DFT results

Within LAK on r2SCAN geometries, an O atom (neighbours Ga at 1.82 Å (which has 4 O), Zn at 1.97 Å (3 O), Zn at 2.02 Å (5 O); 2.73 Å from the defect) at an O vacancy holding one H (charge +1; as H on metal; the missing O was bonded to 1 In, 1 Ga and 1 Zn; nearest metals In at 1.7 Å, Ga at 2.1 Å, Zn at 2.2 Å, Zn at 2.8 Å and Ga at 3.0 Å) in amorphous InGaZnO4 generated with a cooling rate of 3 K/ps (remark: such values missed their lab check; a learned potential made the glass) is found to have a C_Q(¹⁷O) of 3.18 MHz and an electric field gradient asymmetry parameter of 0.14.